First-principles data

Compound & Space group & Case & Method & Remark & Result \\
\hline
Se1 Te4 Zn5 & C2/m, no. 12 & - & PBE & - & density of states within about 0.2 eV of the Fermi energy 0.340 states/eV per atom \\
Ag1 Ir1 W2 & Pmm2, no. 25 & under 3 GPa pressure & PBEsol & - & density of states within about 0.2 eV of the Fermi energy 0.666 states/eV per atom; mean Fermi velocity ⟨v$_{F}$⟩ 3.871 10⁵ m/s \\
N3 V2 Zr1 & I4/mmm, no. 139 & at the lattice parameters of ZrTi$_{2}$N$_{3}$ & LDA & - & density of states within about 0.2 eV of the Fermi energy 0.688 states/eV per atom \\
C2 Mo3 N2 Zr1 & P$\bar{3}$m1, no. 164 & (11$\bar{2}$0) plane strained biaxially by +2% & r²SCAN & - & density of states within about 0.2 eV of the Fermi energy 0.385 states/eV per atom; E(ε) − E(0) 16.15 meV/atom; ⟨σ$_{∥}$⟩ (tension positive) 11.59 GPa \\
Be2 Pt1 Ru1 & P4/mmm, no. 123 & under 6 GPa pressure & r2SCAN+rVV10 & - & density of states within about 0.2 eV of the Fermi energy 0.554 states/eV per atom; mean Fermi velocity ⟨v$_{F}$⟩ 5.299 10⁵ m/s \\
Ba2 Cu1 O6 W1 & I4/mmm, no. 139 & - & SCAN & - & density of states within about 0.2 eV of the Fermi energy 0.239 states/eV per atom \\
Ga2 I2 O1 Te1 & Pmm2, no. 25 & at the lattice parameters of Cr$_{2}$OTeI$_{2}$ & r²SCAN & - & density of states within about 0.2 eV of the Fermi energy 0.310 states/eV per atom \\
TaNbC2 & P-6m2 & - & PBE & - & density of states within about 0.2 eV of the Fermi energy 0.843 states/eV per atom; mean Fermi velocity ⟨v$_{F}$⟩ 3.438 10⁵ m/s \\
Ru1 Si2 & Fm$\bar{3}$m, no. 225 & at the lattice parameters of NiSi$_{2}$ & PBE & - & density of states within about 0.2 eV of the Fermi energy 0.640 states/eV per atom; mean Fermi velocity ⟨v$_{F}$⟩ 6.285 10⁵ m/s \\
Al1 B1 N1 P1 & P$\bar{6}$m2, no. 187 & - & LDA & - & density of states within about 0.2 eV of the Fermi energy 0.514 states/eV per atom; mean Fermi velocity ⟨v$_{F}$⟩ 3.669 10⁵ m/s \\
face-centered cubic tantalum & - & - & r2SCAN+rVV10 & - & density of states within about 0.2 eV of the Fermi energy 1.095 states/eV per atom; mean Fermi velocity ⟨v$_{F}$⟩ 5.899 10⁵ m/s \\
Bi1 Ga1 I1 Tl1 & P6$_{3}$mc, no. 186 & - & PBEsol & doubtful & density of states within about 0.2 eV of the Fermi energy 0.159 states/eV per atom \\
rock-salt ScN & Fm-3m & on the lattice of HfN & PBEsol & - & density of states within about 0.2 eV of the Fermi energy 0.029 states/eV per atom; Voigt–Reuss–Hill shear modulus 161.3 GPa; Hill Young's modulus E$_{H}$ 382.8 GPa; C$_{11}$ 405.8 GPa; C$_{12}$ 102.7 GPa; C$_{44}$ 168.1 GPa \\
NbTiMoN3 & Amm2 & +1.6% biaxial strain in the (001) plane & r²SCAN & - & density of states within about 0.2 eV of the Fermi energy 0.090 states/eV per atom; E(ε) − E(0) 11.94 meV/atom; ⟨σ$_{∥}$⟩ (tension positive) 11.79 GPa \\
PtSb & P63/mmc & on the lattice of NiSb & LDA & - & density of states within about 0.2 eV of the Fermi energy 0.329 states/eV per atom; mean Fermi velocity ⟨v$_{F}$⟩ 8.634 10⁵ m/s \\
Al1 As1 B1 Sb1 & R3m, no. 160 & (0001) plane strained biaxially by +0.75% & PW91 & - & density of states within about 0.2 eV of the Fermi energy 0.146 states/eV per atom \\